Simulation summary

crystal, space group, functional, stiffness matrix element C46 [GPa]
TlSbP2Se6, "P21, no. 4", r2SCAN+rVV10, 2.9